Simulation summary

When F interstitial at the C-core 90° basal Shockley partial dislocation in SiC (space group P6<sub>3</sub>mc) (4H polytype, Burgers vector 1/3⟨1-100⟩, line along ⟨11-20⟩, glide plane (0001), core structure: glide set, with the double-period reconstruction, one defect per 12.3 Å of line) is calculated with r2SCAN, the d<sub>NN</sub>(F), bulk, q = -1 is 1.86 Å and the Löwdin atomic charge on F in the bulk (q = -1) is -0.44 e.